Calculated properties

| Crystal | Space group | Case | Theory | Remark | Result |
|---|---|---|---|---|---|
| AuAsSe | P2_1/m, monoclinic | - | r2SCAN | - | density 9.319 g/cm³; average nearest-neighbour interatomic distance 2.537 Å; cell length a 4.018 Å; b 3.744 Å; c 8.332 Å; angle between the a and c axes of the conventional cell 93.87 ° |
| SnC9Si2 | P-4m2, tetragonal | - | r2SCAN | - | volume per atom 9 Å³ per atom |
| Hf4Ru2NiGa | R-3m, rhombohedral | - | r2SCAN | doubtful | c 22.47 Å |
| CsHgTlCl6 | P312 | - | HSEsol | doubtful | hole effective mass mh* harmonically averaged over directions 4.540 m_0 |
| Cd3STe2 | Imm2, orthorhombic | - | PET-OMat-S (machine-learned potential) | - | heat of formation -0.5 eV/atom |
| VMo2SiN2 | P4mm, tetragonal | - | LAK | - | calculated E_gap 0.0 eV |
| Pd8SbP2 | C2/m, monoclinic | - | PET-MAD-S 1.6 (machine-learned potential) | - | lowest zone-center optical phonon frequency (negative if imaginary) 42.98 cm⁻¹ |
| LiSn2Cl5 | P1, triclinic | under biaxial strain of +3% in the (001) plane, other dimensions fixed | PBEsol | - | effective mass of electrons 0.90 m_0 |